First-principles data

Crystal & Space group & Case & Method & Result \\
\hline
potassium neptunium sulfide (K4NpS5) & I4/m & neptunium-237 Mössbauer spectra & r2SCAN+rVV10 & chemical isomer shift of neptunium with respect to NpAl2 -29 mm/s \\
Np2Pt2In & P4/mbm & 237Np Mössbauer spectrum & DFT-r2SCAN & chemical isomer shift of neptunium with respect to NpAl2 2 mm/s \\
rubidium lead neptunium selenide (Rb3Pb2NpSe6) & C2/m & neptunium-237 Mössbauer spectra & r2SCAN+rVV10 & chemical isomer shift of neptunium with respect to NpAl2 -6 mm/s \\
francium gold neptunium selenide (FrAuNpSe3) & Cmcm & neptunium-237 Mössbauer spectra & r2SCAN+rVV10 & chemical isomer shift of neptunium with respect to NpAl2 5 mm/s \\
sodium calcium neptunium oxide (NaCa2NpO6) & R3 & neptunium-237 Mössbauer spectra & DFT-r2SCAN & chemical isomer shift of neptunium with respect to NpAl2 -84 mm/s; nuclear quadrupole coupling constant of neptunium 21.30 mm/s; electric field gradient Vzz at Np 10.9 ×10²¹ V/m²; neptunium electric field gradient (EFG) asymmetry parameter 0.00 \\
neptunium fluoride (NpF5) & I4/m & neptunium-237 Mössbauer spectra & r2SCAN+rVV10 & chemical isomer shift of neptunium with respect to NpAl2 -36 mm/s \\
Na3NpO4(O2) & P21/c & neptunium-237 Mössbauer spectra & DFT-r2SCAN & chemical isomer shift of neptunium with respect to NpAl2 -78 mm/s; nuclear quadrupole coupling constant of neptunium 129.37 mm/s; electric field gradient Vzz at Np 66.1 ×10²¹ V/m²; neptunium electric field gradient (EFG) asymmetry parameter 0.98 \\
thallium cobalt neptunium sulfide (TlCoNpS3) & Cmcm & neptunium-237 Mössbauer spectra & DFT-r2SCAN & chemical isomer shift of neptunium with respect to NpAl2 3 mm/s \\
rubidium uranium neptunium sulfide (Rb3UNp2S6) & C2/m & neptunium-237 Mössbauer spectra & r2SCAN+rVV10 & chemical isomer shift of neptunium with respect to NpAl2 23 mm/s \\
Ag3NpCl8 & R-3m & 237Np Mössbauer spectrum & r2SCAN+rVV10 & chemical isomer shift of neptunium with respect to NpAl2 -6 mm/s \\
cesium neptunium fluoride (Cs5Np2F12) & P-1 & neptunium-237 Mössbauer spectra & DFT-r2SCAN & chemical isomer shift of neptunium with respect to NpAl2 15 mm/s \\
mercury neptunium vanadium iodide (HgNpVI6) & P312 & neptunium-237 Mössbauer spectra & r2SCAN+rVV10 & chemical isomer shift of neptunium with respect to NpAl2 5 mm/s \\
PbFeNpO6 & P-31c & 237Np Mössbauer spectrum & DFT-r2SCAN & chemical isomer shift of neptunium with respect to NpAl2 -79 mm/s \\
K2Cr2NpS6 & C2/m & 237Np Mössbauer spectrum & DFT-r2SCAN & chemical isomer shift of neptunium with respect to NpAl2 -5 mm/s \\
TlNpSe2Cl & P21/m & 237Np Mössbauer spectrum & r2SCAN+rVV10 & chemical isomer shift of neptunium with respect to NpAl2 -1 mm/s \\
Tl3NpSb2Se6 & C2/m & neptunium-237 Mössbauer spectra & r2SCAN+rVV10 & chemical isomer shift of neptunium with respect to NpAl2 21 mm/s \\